Computed values

WMoTaC3 (tungsten molybdenum tantalum carbide) (#174) | BLYP (remark: doubtful: it includes the strain energy of another functional's geometry) | formation energy per atom -0.23 eV/atom
Li2Cu2SeTe (#187) | PET-MAD-S 1.6 (machine-learned potential) | volume per atom 18.7 Å3/atom
RbZnSbCl6 (#149) | r²SCAN0 | calculated band-gap energy 5.15 eV
CuAg2Al (I4/mmm), on the lattice of CuAg2In | DFT-LDA | electronic density of states near the Fermi level (within about 0.2 eV) 0.321 states/eV per atom | mean Fermi velocity ⟨vF⟩ 10.74 10⁵ m/s
CsNaMg2Sb2 (cesium sodium magnesium antimonide) (#164) | r2SCAN meta-GGA (remark: without LO-TO splitting) | top zone-centre optical mode 255 cm^-1
Rb2InBiBrCl5 (#1) | r2SCAN meta-GGA | volume per atom 35.9 Å3/atom
Ru-Pd-Al compound Ru2PdAl3 (#65) | r2SCAN meta-GGA | ρ(300 K) 4.4 μΩ-cm
SnGeAs2 (#122) | AM05 | formation energy per atom 0.14 eV/atom
BaCaSbBr (#166) | DFT-LDA | formation energy per atom -1.77 eV/atom
KLaTe2 (R-3m) | HSE06 hybrid DFT | calculated direct gap Eg,dir 2.866 eV
Ba3Ti2Te6 (I4/mmm) | HSE06 hybrid DFT | calculated band-gap energy 0.00 eV
CuInSnSe4 (I-4) | DD-RSH-CAM | calculated direct gap Eg,dir 1.568 eV